Calculated properties

[r²SCAN+rVV10] BiS2 homobilayer: work of separation W_sep = 0.373 J m⁻², shear-mode force constant per unit area = 19.8 GPa/nm, vertical distance between the layers' facing surface atoms = 1.80 Å
[r²SCAN+rVV10 with HSE06 band edges] BeO(11-20) on a HfS2(0001) substrate: VBO (BeO relative to HfS2) = -1.58 eV, CBO (BeO relative to HfS2) = 6.16 eV